First-principles data

Q: What does HSE06 on r2SCAN geometries give for an O atom (bonded to 2 Ga and 1 Zn; 2.75 Å from the defect) at an O vacancy holding one H (charge -1; as H on metal; the missing O was bonded to 1 In, 1 Ga and 2 Zn; nearest metals Ga at 1.5 Å, Zn at 1.9 Å, Zn at 2.6 Å, In at 2.7 Å and Ga at 3.6 Å) in amorphous 1:3:2 indium-gallium-zinc oxide (remark: such values missed their lab check; a learned potential made the glass; it may ionize in a larger cell; metals trap two of the electrons, and in HSE06 such forms are almost never as stable as charge +1; the sign means little, as η is near 1)?
A: The C_Q(¹⁷O) is 4.54 MHz.

Task: estimate the r²SCAN result for bulk InAs (F-43m) in which Se substitutes for 6.25% of the As (N_Se = 1.1×10²¹ cm⁻³) (neutral dopants in a periodic supercell, lattice constants fixed at the undoped r2SCAN+rVV10 values, without SOC) (remark: not checked against measurements).
Answer: rigid-band EF − E_CBM of the pure host at equal electron concentration 1.450 eV and D(EF) for rigid bands of the pure host at matched electron density 5.3e+21 per eV per cm³

Q: What does harmonic transition-state theory on RPBE//rev-vdW-DF2 give for AlH(CH3)2Cl(a) → AlH(CH3)Cl(a) + CH3(a), IrAl(110), Al/Ir termination (remark: a bond is so stretched that an adsorbate may be little more than its pieces; the barrier may be far too high, as the path may not begin at the reactant's lowest pose; no saddle, as the path falls straight to the products)?
A: The log10 of the forward rate constant in s⁻¹ at 200 °C is 11.1, the log10 of the forward rate constant in s⁻¹ at 300 °C is 11.5, the log10 of the forward rate constant in s⁻¹ at 400 °C is 11.7 and the log10(k_rev/s⁻¹) at 300 °C, per site at unit coverages is 5.8.

Q: What does r²SCAN give for dissolved Zn in NiSi in Pnma (rich conditions defined by equilibrium with the elemental solids or by vacancy formation energies falling to zero, other intermetallic or compound phases disregarded) (remark: not checked against measurements)?
A: The Q_int (equilibrium, Ni-rich, from the most stable site) is 4.19 eV and the Q_int (equilibrium, Si-rich, from the most stable site) is 3.24 eV.

Q: What does rev-vdW-DF2 give for Ru(tmm)(CO)2 adsorbed on Al-terminated RuAl(100) (tmm: trimethylenemethane) (remark: this method missed its lab check; a bond is so stretched that an adsorbate may be little more than its pieces)?
A: The formation energy relative to Ru(s), CH4(g), H2O(g) and H2(g) is 5.31 eV.

Task: estimate the PBE0-D3(BJ)/SMD//B3LYP-D4 result for the Si–Si bond-breaking reaction in H2O solution between the HF2⁻ anion and the SiF-Si backbond of the H-saturated Si9 single-dimer cluster representing the Si(100) surface (explicit solvation by 3 further H2O, 1 mol dm⁻³ etchant, by an associative mechanism) (remark: this method missed its lab check; the change with temperature is unreliable; rough, as its top isn't a saddle; B3LYP-D4 and ωB97M-V disagree, so the saddle may be misplaced).
Answer: log10 of the per-bond transition state theory rate in s⁻¹ at 80 °C in 1 M etchant -1.0

Task: estimate the r²SCAN result for diffusion of the Al vacancy in bulk CsCl-type RhAl (remark: not checked against measurements).
Answer: activation energy for migration 2.22 eV

Task: estimate the r2SCAN molecular dynamics result for one impact of a neutral 14.3 eV Xe atom on bare Pt(111) (incident at 45° from the normal, on a line that passes 1.53 Å from Pt at the top and 1.54 Å from Pt at the top, slab at 0 K) (remark: one trajectory, not a mean).
Answer: end-of-run kinetic energy of the non-escaping atoms at t = 335 fs 2.53 eV, ΔE_pot(t_end = 335 fs) 1.67 eV and time-integrated power lost through damping to the surrounding solid at the end of the 335 fs trajectory 1.62 eV

Q: What does r²SCAN give for a Zn atom (bonded to 4 O; 3.69 Å from the defect) at an O vacancy (charge 0; the missing O was bonded to 2 In and 3 Zn; nearest metals Zn at 1.7 Å, In at 2.0 Å, Zn at 2.2 Å, Zn at 2.6 Å and In at 2.6 Å) in amorphous In-Zn mixed oxide with a molar In-to-Zn ratio of 1:1 (remark: such values missed their lab check; a learned potential made the glass)?
A: The ⁶⁷Zn quadrupolar coupling constant C_Q is 24.4 MHz and the asymmetry parameter of the nuclear quadrupole interaction is 0.84.

Task: estimate the LDA result for tetragonal (P42/nmc) ZrO2 with La on 12.5% of the cation sites and compensating vacancies on 3.12% of the O sites, with the dopants clustered on neighbouring sites (fully relaxed Zr28La4O62 supercell) (remark: not checked against measurements; the tetragonal cell is distorted, and is tetragonal only on average).
Answer: calculated band gap Eg (counting any defect levels) 3.73 eV

Q: What does r2SCAN+rVV10 give for Y-doped wurtzite AlN with Y on 4.17% of cation sites (cell and ions relaxed to zero stress, one Al46Y2N48 SQS cell, single ferroelectric domain) (remark: not checked against measurements)?
A: The C11 is 381 GPa, the C12 is 140 GPa, the C13 is 112 GPa, the C33 is 355 GPa and the C44 is 114 GPa.

Q: What does r2SCAN+rVV10 give for a neutral Sb atom on Si's site in hydrogen-terminated Si(001)-2×1 surface, in-plane strain +3.0% (positive = tensile) (slab model with a 2.51 nm² lateral cell) (remark: this method missed its lab check)?
A: The E_seg, 9th → 6th layer (negative if favorable) is -0.03 eV and the segregation energy from the ninth atomic layer to the top atomic layer, with that site's H gone to the gas as ½ H2 (negative if favourable) is -0.93 eV.

Task: estimate the r2SCAN-D4//ωB97X-D3(BJ) result for gaseous Mo(allyl)(CO)⁺ (quintet, cation of: (allyl)(carbonyl)molybdenum) (remark: the singlet is spin-contaminated, so the true gap may differ much; a ground state's spin is unsure).
Answer: Eel(S = 0) − Eel(S = 2) 0.19 eV

Q: What does LAK ΔSCF on r2SCAN geometries give for a Ga atom (with a share of the trapped electrons; neighbours O at 1.88, 1.88 and 1.90 Å; nearest metal In at 2.77 Å; 1.32 Å from the defect) at an O vacancy (charge 0; the missing O was bonded to 2 In, 1 Ga and 1 Zn; nearest metals Ga at 1.3 Å, In at 2.0 Å, In at 2.4 Å, Zn at 2.5 Å and In at 3.5 Å) in amorphous 4:1:1 indium-gallium-zinc oxide (remark: not checked against measurements; a learned potential made the glass)?
A: The gallium 2p core-level binding energy minus its mean value in the film without defects is -0.15 eV.

Q: What does PBEsol give for Ge on Ti's site in C54 TiSi2 in Fddd (remark: not checked against measurements)?
A: The V_rel is 5.0 Å^3, the strain derivative of the formation energy under tensile biaxial strain in the (001) plane is 3 meV/% and the strain derivative of the defect formation energy under uniaxial tension along [100] is 28 meV/%.

Task: estimate the scalar-relativistic CCSD(T) result for an isolated pair of neutral O and Ag atoms (lowest electronic state found, relative to the separate atoms) (remark: not checked against measurements).
Answer: potential energy of interaction with the atoms 0.2 Å apart 7136.7 eV, potential energy of interaction with the atoms 0.25 Å apart 4427.7 eV, potential energy of interaction with the atoms 0.3 Å apart 2886.1 eV, potential energy of interaction with the atoms 0.35 Å apart 1975.7 eV, potential energy of interaction with the atoms 0.4 Å apart 1411.1 eV and potential energy of interaction with the atoms 0.45 Å apart 1033.8 eV

Task: estimate the rev-vdW-DF2 result for the band of the Si-H stretch of SiH bonded to three Si (one mode per cell) at the reacting site after the step Ge2H6(g) → Ge2H5* + H* (at neighbouring atoms of two dimers in one row (bare Si and bare Si)) on pristine Si(001)(2×1) (computational cell 2.4 nm² in area) (remark: not checked against measurements; the product may have lower forms).
Answer: infrared intensity per cell for polarization perpendicular to the surface 9.8 km/mol

Q: What does ωB97M-V with measured sublimation enthalpies give for the reaction Ru(C2H5)Cp(CO)2(g) + 16 H2O(g) → Ru(s) + 9 CO2(g) + 21 H2(g) (remark: this method missed its lab check)?
A: The 298 K reaction enthalpy is 5.69 eV.

Q: What does PBEsol give for layered hexagonal (held flat) Al0.67Sc0.33N with Ga on 16.7% of the cation sites (clamped to the wurtzite phase's (0001) plane at -1% biaxial strain, one quasi-random Al24Sc16Ga8N48 cell) (remark: not checked against measurements)?
A: The lattice constant a is 3.241 angstrom and the c-axis lattice parameter is 4.608 angstrom.

Q: What does PBE0-D3(BJ) on r2SCAN+rVV10 geometries give for the reaction P-O + HF → P-F + H-O of one molecule with one P-O bond in phosphosilicate glass (PSG) with P:Si = 1:8 (Si32P4O74 model) (one bond chosen for product stability, 1.59 Å long, coordination 4 O at the attacked P and 2 P at the leaving O, angle at that O 132°) (remark: not checked against measurements; the glass is a bond-switching model)?
A: The insertion energy of the intact molecule from the gas phase to a site beside the bond in the empty glass is -0.63 eV.

Q: What does transition-state theory on ωB97M-V//PBE0-D3(BJ) give for the gas-phase reaction Zr(vinyl)Cl3 → ZrHCl3 + C2H2 (remark: not checked against measurements; the saddle lies below the separated products)?
A: The log10(k∞/s⁻¹) at 200 °C is -5.6, the log10(k∞/s⁻¹) at 300 °C is -2.3 and the log10(k∞/s⁻¹) at 400 °C is 0.1.

Q: What does r2SCAN-D4//rev-vdW-DF2 give for solid Zn(C5H14N2)Cl2 (SMILES of C5H14N2: CN(C)CCCN) (crystal of discrete molecules packed in P21/c, 8 f.u. in the primitive cell) (remark: the same calculation in rev-vdW-DF2 missed its lab check on differences between like compounds)?
A: The sublimation energy at 0 K without ZPE is 143.2 kJ/mol, the ΔH_sub(298 K) estimated as ΔE_static − 2RT is 138.3 kJ/mol and the ΔE_disp (D4 part of the static sublimation energy) is 46.0 kJ/mol.

Task: estimate the r2SCAN+rVV10 result for vacancy-compensated Mg-doped wurtzite Al0.75Sc0.25N (Mg on 6.25% of cation sites, vacancies on 2.08% of N sites) (fully relaxed, single Al33Sc12Mg3N47 SQS) (remark: not checked against measurements).
Answer: lattice constant a 3.247 angstrom and c-axis lattice parameter 4.991 angstrom

Task: estimate the B2GP-PLYP-D3(BJ)//ωB97X-D3(BJ) result for the gas-phase dissociative ionization e⁻ + ZrF4(py) → ZrF3(py) + F⁺ + 2 e⁻ (py: pyridine) (remark: not checked against measurements).
Answer: thermochemical threshold Eth(0 K) 24.05 eV